When Ru_Co in Heusler TaCo2Al (site fraction 1/16) is calculated with LDA (remark: doubtful: it includes the strain energy of another functional's geometry), the substitution energy E_sub is -0.11 eV.
We ran LDA on neutral Ni_Al (site 3 of 3) in tetragonal Y2NiAl8 in P4/mmm, No. 123 (supercell size: 33 atoms) and found that its average DOS within approximately ±0.4 eV of the Fermi level is 0.328 states/eV per atom.
When monoclinic MgSnPAs(010) in Cc, No. 9 (12.7 Å slab) is calculated with PBEsol, the electron affinity is 4.38 eV.
When trigonal CoNi4Cu3(11-20) in P3m1, No. 156 (4.9 Å slab) is calculated with HSE06, the theoretical bandgap is 0.00 eV.
When tetragonal SiGe3S8 in I-42m, No. 121 is calculated with MACE-MPA-0+D3(BJ) (machine-learned potential), the formation energy is -0.45 eV per atom.
When neutral Ag_Sc in tetragonal La2ScAg in P4mm, No. 99 (relative to the pure elements, supercell of 32 atoms) is calculated with r2SCAN+SOC (remark: doubtful: it includes the strain energy of another functional's geometry), the energy of formation is 0.23 eV.
When trigonal WTi2S6 in P-31m, No. 162 is calculated with LDA, the net magnetization is 0.00 μB/atom.
We ran PBEsol on neutral V_Bi in monoclinic LaBiO3 in P21/c, No. 14 (supercell size: 40 atoms) and found that its M_tot per cell is 1 Bohr magnetons and its highest spin magnetic moment among all atomic sites is 0.189 Bohr magnetons.
When tetragonal Hf4MoPd3 in P4/mmm, No. 123 is calculated with MGGAC, the average DOS within approximately ±0.4 eV of the Fermi level is 0.850 states/eV per atom.
When monoclinic Mg7AlPt4 in C2, No. 5 (intermediate defect pair) is calculated with HSE06 (remark: doubtful: it includes the strain energy of another functional's geometry), the defect pairing energy (negative when pairing is favourable) is 0.037 eV.
We ran PET-OMat-S (machine-learned potential) on the (10-10) surface of Mg3CuAl3Ge2 in P-62m (17.4 Å film) and found that its surface formation energy is 0.77 J/m^2.
When cubic VIrCoAl in F-43m, No. 216 is calculated with r2SCAN, the a-axis length is 5.915 angstrom.